| formula | space group | functional | result |
|---|---|---|---|
| FeAl3Si2 | I4cm | r²SCAN | modulus of elasticity in shear 84.4 GPa; E 207 GPa; transverse contraction ratio 0.23; mass density 3.74 g/cm3; bulk modulus B 127 GPa; universal anisotropy factor A_U 0.07 |
| C21H28Cl6O3 | P1, no. 1 | r²SCAN+rVV10 | stiffness coefficient c24 -1.7 GPa; stiffness coefficient c25 0.2 GPa; stiffness coefficient c26 -0.7 GPa; stiffness coefficient c34 -5.5 GPa; stiffness coefficient c35 4.5 GPa; stiffness coefficient c36 -3.3 GPa |
| Zn3Se2S | Cc, no. 9 | r²SCAN shifted to the HSE06 gap | theoretical E_onset − E_g 0.04 eV; direct absorption edge (α = 10 μm⁻¹) 3.93 eV; direct contribution to the absorption coefficient at 589 nm 0.00 per μm; limiting efficiency of a 0.5-micrometre-thick solar cell based on the direct absorption spectrum 8.2 % |
| Ba2In2Sn2As | C2/m, no. 12 | r²SCAN | density of states at the Fermi level with spin-orbit coupling 0.22 per eV per atom |
| Na2AuSb2 | C2/m, no. 12 | r²SCAN+rVV10 | interband part of Im ε(ω) at a photon energy of 3 eV 12; interband part of Im ε(ω) at a photon energy of 5 eV 6.5 |
| Sc4CON2 | I4/mmm, no. 139 | r²SCAN | bulk modulus 195 GPa |
| Hf6Si2B | P-62m, no. 189 | r²SCAN | Hf–B nearest-neighbor distance 2.48 Å; Hf–Si nearest-neighbor distance 2.81 Å |
| SrMgNiH4 | P2_13, no. 198 | r²SCAN with spin–orbit coupling | spin splitting of the valence band 10 meV; conduction-band spin splitting 0.00 meV |
| Cd(H2PO3)2·H2O | P-1, no. 2 | r²SCAN+rVV10 | m_dh* 6.3 m_e; N_v at 300 K 4e+20 cm⁻³; valence-band separation E_v1 − E_v2 0.02 eV |
| C15H19NO3 | P21 | r²SCAN+rVV10 | mean Bader charge on carbon atoms 0.22 e; mean Bader charge on hydrogen atoms 0.07 e; mean Bader charge on oxygen atoms -1.18 e; mean Bader charge on nitrogen atoms -1.06 e |
| Ta3Nb2Fe2 | I4/mmm, no. 139 | r²SCAN | electronic density of states at the Fermi level N(E_F) 0.67 per eV per atom |
| TlCuScSe3 | P21/m | r²SCAN+rVV10 | unscreened Drude plasma energy 2.14 eV; lowest principal unscreened plasma frequency 1.23 eV; first (lowest) plasmon energy 17.15 eV; opaque-surface solar absorptance α_sol 70 %; daylight transmittance of a 10 nm film 66 %; hyperbolic window width 0.00 eV |